{"formula": "Sr2HfRuO6", "sg": "I4/m", "xc": "DFT-PBE", "DOS within ~0.4 eV of E_F [states/eV per atom]": 0.282, "spin polarisation of the electronic states near the Fermi level [%]": -69.40, "largest on-site spin moment [μ_B]": 1.394}